Within r2SCAN, VSr2SbO6 in Cmc21 is found to have a density of 4.41 g/cm³, an energy above competing phases of 38 meV/atom and a cohesive energy of 5.48 eV/atom.
Cd7LaCa6NaAs6Se6 in Pm was studied in r²SCAN+rVV10, where its density equals 5.11 g/cm³ and its cohesive energy equals 3.58 eV/atom.
PtNiV in Imm2 was studied in r2SCAN, where its density equals 13.15 g/cm³, its energy above competing phases equals 27 meV/atom, its cohesive energy equals 5.45 eV/atom and its states at Fermi level equals 0.77 per eV per atom.
Within r2SCAN, CuSr2AsTe in P63/mmc is found to have a density of 5.27 g/cm³, an energy above competing phases of 50 meV/atom and a cohesive energy of 3.86 eV/atom.
Within r2SCAN, Ti29N32 in Pmm2 is found to have a density of 4.90 g/cm³, an energy above competing phases of 77 meV/atom, a cohesive energy of 6.55 eV/atom and a states at Fermi level of 0.36 per eV per atom.
Y3CoRuAu4Si6 in I-4m2 was studied in r2SCAN, where its density equals 8.85 g/cm³, its energy above competing phases equals 75 meV/atom, its cohesive energy equals 5.01 eV/atom and its states at Fermi level equals 0.28 per eV per atom.
In2Hf5B8 in C2/m was studied in r2SCAN, where its density equals 10.83 g/cm³, its energy above competing phases equals 40 meV/atom, its cohesive energy equals 6.61 eV/atom and its states at Fermi level equals 0.21 per eV per atom.
Cr4BaS7 in P21/c was studied in r2SCAN, where its density equals 4.10 g/cm³, its energy above competing phases equals 8 meV/atom and its cohesive energy equals 4.36 eV/atom.
WAs2Te2 in P3m1 was studied in r²SCAN+rVV10, where its density equals 7.54 g/cm³ and its cohesive energy equals 3.95 eV/atom.
Within r2SCAN, Co6Fe6KGe6 in P-6 is found to have a density of 6.79 g/cm³, a cohesive energy of 4.26 eV/atom and a states at Fermi level of 0.372 per eV per atom.
Al2MgSiN4 in Pmn21 was studied in r2SCAN, where its density equals 3.21 g/cm³, its energy above competing phases equals 4 meV/atom and its cohesive energy equals 5.59 eV/atom.
Within r2SCAN, AlZr6Nb6N15 in C2/m is found to have a density of 6.81 g/cm³, a cohesive energy of 6.65 eV/atom and a states at Fermi level of 0.299 per eV per atom.
Within vdW-DF-cx, PtTeO3 in P21/m is found to have a density of 8.09 g/cm³ and an energy above competing phases of 123 meV/atom.
Within r2SCAN, V8Ag7O24 in P1 is found to have a density of 5.21 g/cm³, a cohesive energy of 5.09 eV/atom and a states at Fermi level of 0.175 per eV per atom.
Within r²SCAN+rVV10, Mg32OTe31 in P-43m is found to have a density of 3.81 g/cm³, an energy above competing phases of 31 meV/atom and a cohesive energy of 3.23 eV/atom.
Within r2SCAN, Bi2W4Ti2Na in I4/mmm is found to have a density of 11.98 g/cm³, a cohesive energy of 5.30 eV/atom and a states at Fermi level of 0.48 per eV per atom.
Within r2SCAN, Co16Nb15TiGe12Si4 in Pm is found to have a density of 8.49 g/cm³, an energy above competing phases of 65 meV/atom, a cohesive energy of 5.54 eV/atom and a states at Fermi level of 0.26 per eV per atom.
Within r2SCAN, MoIn23Sc8S47Cl in P1 is found to have a density of 4.37 g/cm³, an energy above competing phases of 65 meV/atom, a cohesive energy of 3.99 eV/atom and a states at Fermi level of 0.15 per eV per atom.
La3Ir4 in R-3 was studied in r2SCAN, where its density equals 12.21 g/cm³, its energy above competing phases equals 245 meV/atom, its cohesive energy equals 6.29 eV/atom and its states at Fermi level equals 0.75 per eV per atom.
Within r2SCAN, Zr2InSiS2 in P-3m1 is found to have a density of 4.98 g/cm³, a cohesive energy of 5.16 eV/atom and a states at Fermi level of 0.268 per eV per atom.
NbKTeO6 in P312 was studied in r2SCAN, where its density equals 4.12 g/cm³, its energy above competing phases equals 60 meV/atom and its cohesive energy equals 4.93 eV/atom.
Within r²SCAN+rVV10, CdHg2Na2S4 in Pbcn is found to have a density of 5.58 g/cm³, an energy above competing phases of 13 meV/atom and a cohesive energy of 2.66 eV/atom.
Cu6GeSi2S9 in Imm2 was studied in r2SCAN, where its density equals 4.16 g/cm³, its energy above competing phases equals 22 meV/atom and its cohesive energy equals 4.00 eV/atom.
ScLuAs2 in P63mc was studied in r2SCAN, where its density equals 6.97 g/cm³, its energy above competing phases equals 56 meV/atom, its cohesive energy equals 5.11 eV/atom and its states at Fermi level equals 0.10 per eV per atom.
Within r2SCAN, Ta8WN15 in C2/m (no spin) is found to have a density of 10.02 g/cm³ and a cohesive energy of 7.14 eV/atom.
Within r2SCAN, AlV2O4 in Cmmm is found to have a density of 4.52 g/cm³, a cohesive energy of 6.18 eV/atom and a states at Fermi level of 0.188 per eV per atom.
Within r²SCAN+rVV10, InRh in P4/mmm is found to have a density of 11.12 g/cm³, a cohesive energy of 4.77 eV/atom and a states at Fermi level of 0.324 per eV per atom.
Within r2SCAN, Cr3FeLi2O8 in C2/m is found to have a density of 4.26 g/cm³, an energy above competing phases of 51 meV/atom, a cohesive energy of 5.09 eV/atom and a states at Fermi level of 0.29 per eV per atom.
Hf4P3N2 in P63/mmc was studied in r2SCAN, where its density equals 9.50 g/cm³, its energy above competing phases equals 20 meV/atom, its cohesive energy equals 6.58 eV/atom and its states at Fermi level equals 0.26 per eV per atom.
Al5Co4Si in C2/m was studied in r2SCAN, where its density equals 5.11 g/cm³, its energy above competing phases equals 99 meV/atom, its cohesive energy equals 4.53 eV/atom and its states at Fermi level equals 0.54 per eV per atom.
Within r²SCAN+rVV10, SrNa2TeI2 in Pmmn is found to have a density of 4.11 g/cm³, an energy above competing phases of 35 meV/atom and a cohesive energy of 3.22 eV/atom.
Within r2SCAN, Ga2Fe5B2 in Cmce is found to have a density of 7.50 g/cm³, an energy above competing phases of 74 meV/atom, a cohesive energy of 4.72 eV/atom and a states at Fermi level of 0.42 per eV per atom.